Calculated properties

a (001)-oriented MoTi2 surface in I4/mmm (9.4 Å film) was studied in r²SCAN, where its density of states within about 0.2 eV of the Fermi energy equals 1.388 states/eV per atom.
Within r²SCAN, Be2Si2As3P in Pm is found to have a ρ_calc of 3.702 g/cm^3, a mean distance to the closest neighbouring atom of 2.241 Å, a cell length a of 5.279 Å, a b-axis lattice constant of 3.749 Å, a c-axis lattice parameter of 7.478 Å and a conventional-cell β of 90.02 degrees.
a (11-20)-oriented Au2TlKTe2 surface in P-3m1 (7.0 Å film) was studied in r²SCAN, where its mean distance to the closest neighbouring atom equals 2.875 Å, its slab thickness between the outermost nuclei equals 5.165 Å and its smallest interatomic separation equals 2.617 Å.
Within r2SCAN+rVV10, a (100)-oriented Ti5Si surface in Cmmm (3.9 Å film) is found to have a density of states within about 0.2 eV of the Fermi energy of 1.386 states/eV per atom.